compound & symmetry & case & functional & remark & specific surface energy [J/m2] \\
\hline
hexagonal V3Ag2S6Te(10-10) surface & No. 189 & 9.4 Å film & SG4 & doubtful: it includes the strain energy of another functional's geometry & 1.10 \\